Task: estimate the PET-OMAD-S (machine-learned potential) result for In4HgAs4S (space group R3m, #160).
Answer: volume 27.8 Å³ per atom

Task: estimate the r2SCANh result for Mg2Sc2O5 (space group P63/mmc) (-1.5% uniaxial strain along [1-100]).
Answer: calculated band gap 4.25 eV

Q: What does r²SCAN give for AgPt8 (space group I4/mmm, #139)?
A: The density of states within about 0.2 eV of the Fermi level is 1.102 states/eV per atom.

Task: estimate the GGA-PBEsol result for Fe3Co5 (space group Pmmm, #47).
Answer: formation energy 0.01 eV per atom

Task: estimate the GGA-PBEsol result for Ga4InHgSe8 (space group P-42m, #111) ((001)-plane biaxial strain: +0.5%).
Answer: volume 25.8 Å³ per atom

Q: What does rev-vdW-DF2 give for Pt4VSe10 (space group C2/m, #12)?
A: The density of states within about 0.4 eV of the Fermi level is 0.375 states/eV per atom, the spin polarisation near the Fermi level is 42.19 % and the largest spin moment on one atom is 1.432 μB.

Task: estimate the HSE result for ReMoTiSe6 (space group P3m1, #156).
Answer: density of states within about 0.2 eV of the Fermi level 0.265 states/eV per atom and largest spin moment on one atom 0.737 μB

Q: What does r²SCAN give for SnCuAg2Se4 (space group I-4, #82)?
A: The formation energy is -0.27 eV per atom.

Q: What does LDA give for Ba2AlSbO6 (space group Fm-3m) (remark: doubtful)?
A: The hole mass (harmonic mean over directions) is 0.938 m_e.

Q: What does HSE give for MoV3Nb2 (space group R-3m, #166) ((0001)-plane biaxial strain: -3%) (remark: doubtful: the average over energy may be far from the value at the Fermi level itself, and can even change the other way)?
A: The density of states within about 0.2 eV of the Fermi level is 0.398 states/eV per atom.

Q: What does optB88-vdW give for CoIrScGe (space group F-43m, #216) (under 10 GPa pressure)?
A: The magnetic moment is 0.25 μB per atom.

Task: estimate the BEEF-vdW result for PtCr (space group Pmma, #51).
Answer: density of states within about 0.4 eV of the Fermi level 1.104 states/eV per atom and largest spin moment on one atom 2.479 μB
Measurements on PtCr (P4/mmm) find an ordered moment of 2.2 μB (for Cr, neutron diffraction).

Task: estimate the GGA-PBEsol result for Mg5CaAs4 (space group P-3m1, #164).
Answer: electron effective mass 0.35 electron masses

Q: What does mBJ give for BaCF (space group C2/m)?
A: The calculated smallest direct gap is 5.017 eV.

Task: estimate the HSE result for SnGa5Ba5 (space group P-6m2, #187) ((0001)-plane biaxial strain: +2.4%).
Answer: density of states within about 0.4 eV of the Fermi level 0.333 states/eV per atom, energy relative to the unstrained cell 8.048 meV/atom and mean in-plane stress, positive in tension 0.486 GPa

Task: estimate the HSE result for CdIn2SrCl6 (space group R3, #146).
Answer: calculated band gap 4.44 eV